Simulation summary

| crystal | space group | theory | softest optical mode frequency at q = 0 (negative if unstable) [cm⁻¹] |
|---|---|---|---|
| Ba₃Ta₂CrO₉ | P3̄m1 | GGA-PBEsol | 104.3 |